V$_{2}$O [P-3m1]
functional: PBEsol+DMFT
largest lasting moment of a d shell in the paramagnet: 0.291 μB
largest instantaneous moment of a d shell: 1.866 μB
mass enhancement of the quasiparticles: 1.485

B4PAsSb2 [Pmm2]
functional: LDA
remark: without LO-TO splitting
top optical phonon: 713 cm⁻¹